First-principles data

1. BaCaZnNSb (space group P21/m): optB88-vdW calculated Eg 0.36 eV
2. hexagonal TiNb2N3 (space group P-6m2), (11-20)-oriented surface, 4.4 Å thin film: HSE06 hybrid DFT calculated Eg 0.00 eV
3. orthorhombic Al2BiSbO8 (space group Cmmm), (100)-oriented surface, 9.6 Å thin film: DFT (PBEsol) calculated Eg 0.00 eV
4. ZrVSnSe6 (space group Cm): HSE06+D3(BJ) calculated Eg 0.00 eV
5. monoclinic Pd7Cu5 (space group C2/m), (100)-oriented surface, 3.6 Å thin film: HSE12s calculated Eg 0.00 eV
6. hexagonal Hf3PtAl3Ge2 (space group P-62m): HSE12s calculated Eg 0.00 eV
7. tetragonal Ti2RuAu (space group P4/mmm), (110)-oriented surface, 10.7 Å thin film: HSE12s+SOC calculated Eg 0.00 eV
8. VHf2NbC4 (space group C2/m), (010) surface, 7.9 Å film: HSE06 hybrid DFT calculated Eg 0.00 eV
9. In3Al2N3P2 (space group Cm), (010) surface, 7.2 Å film: HSEsol calculated Eg 1.71 eV
10. monoclinic Sc3Se2S2 (space group C2/m), (001)-oriented surface, 6.4 Å thin film: DFT-LDA calculated Eg 0.00 eV
11. monoclinic Mo3WSe6S2 (space group Cm): HISS+SOC calculated Eg 1.37 eV
12. tetragonal Y3ZnGa2 (space group P4/mmm), (110)-oriented surface, 9.9 Å thin film: HSE12s calculated Eg 0.00 eV
13. FeTi2O5 (space group Cmcm), (001) surface, 20.0 Å film: HSE06 hybrid DFT calculated Eg 1.97 eV
14. RuIrCo3, film, in (010) orientation,, film thickness ~7 Å, plane indexed on the ordered lattice, Rh replacing the outermost Co atoms: HSE06 hybrid DFT calculated Eg 0.00 eV
15. tetragonal Fe4CoPt2Ni (space group P4mm): HSE06 hybrid DFT calculated Eg 0.00 eV
16. SrPd2Sb2 (space group P4/nmm): HSEsol calculated Eg 0.00 eV [expt.: band gap 0 eV (CaBe2Ge2 type, a metal, no gap)]